DFT results

compound, system, functional, remark, "infrared intensity (per cell, summed over both in-plane directions) [km/mol]"
"clean, 2×1-reconstructed (001) face of silicon", "band of the As-H stretch of AsH2 bonded to Si (the lower in wavenumber of 2 such; one mode per cell) at the reacting site after the step AsH3(g) → AsH2* + H* (at the two atoms of one dimer (bare Si and bare Sn)), cell area 2.4 nm²", GGA-PBEsol, "not checked against measurements; the product may have lower forms; rough, from few k-points", 26